Formula  Case  Functional  Remark  Relative stacking energy, referenced to AbBcA BcAaB [meV per unit cell]
bilayer of α-In2Se3-type Al2Se3 (fourfold side up) on α-In2Se3-type Al2Se3 (fourfold side down) in AbBcA CaBbC stacking  stacking sequence read from the bottom up, capital letters denote anions  HSE06-D3(BJ) on r²SCAN+rVV10 geometries  not checked against measurements; sensitive to the layer spacing, which this method didn't relax  8.98
bilayer of α-In2Se3-type Ga2Te3 (fourfold side up) on α-In2Se3-type Ga2Te3 (fourfold side down) midway between AbBcA BcAaB and AbBcA CaBbC stacking  stacking sequence read from the bottom up, capital letters denote anions  rev-vdW-DF2  not checked against measurements; rough, as the gap is nearly or fully closed; a layer's own planes slip at some shifts, so it may keep its form only by symmetry; a layer's own planes begin to slip between the stable stackings; sensitive to the choice of valence shells  14.95